crystal, theory, remark, result
In0.75Al0.25As/InAs on InAs(001), HSE06 + spin-orbit coupling, -, conduction-band offset (InAs minus In0.75Al0.25As) -0.315 eV; valence-band offset (In0.75Al0.25As minus InAs) -0.059 eV; calculated Eg(In0.75Al0.25As) 0.674 eV; calculated Eg(InAs) 0.300 eV
junction between InAs1−xSbx (x = 0.375) and Al0.125Ga0.875As0.3125Sb0.6875 grown on GaSb(001), HSE06 + spin-orbit coupling, a layer has next to no gap, conduction-band offset (Al0.125Ga0.875As0.3125Sb0.6875 minus InAs0.625Sb0.375) 0.525 eV; valence-band offset (InAs0.625Sb0.375 minus Al0.125Ga0.875As0.3125Sb0.6875) -0.074 eV; calculated Eg(InAs0.625Sb0.375) 0.022 eV; calculated Eg(Al0.125Ga0.875As0.3125Sb0.6875) 0.473 eV
In0.1875Al0.8125As/In0.6875Ga0.3125As0.6875P0.3125 on InP(001), HSE06 + spin-orbit coupling, -, conduction-band offset (In0.6875Ga0.3125As0.6875P0.3125 minus In0.1875Al0.8125As) -0.740 eV; valence-band offset (In0.1875Al0.8125As minus In0.6875Ga0.3125As0.6875P0.3125) -0.221 eV; calculated Eg(In0.1875Al0.8125As) 1.753 eV; calculated Eg(In0.6875Ga0.3125As0.6875P0.3125) 0.792 eV
junction between In0.75Al0.125Ga0.125P and In0.125Ga0.875As0.75P0.25 grown on GaAs(001), HSE06 + spin-orbit coupling, -, conduction-band offset (In0.125Ga0.875As0.75P0.25 minus In0.75Al0.125Ga0.125P) -0.062 eV; valence-band offset (In0.75Al0.125Ga0.125P minus In0.125Ga0.875As0.75P0.25) -0.356 eV; calculated Eg(In0.75Al0.125Ga0.125P) 1.795 eV; calculated Eg(In0.125Ga0.875As0.75P0.25) 1.377 eV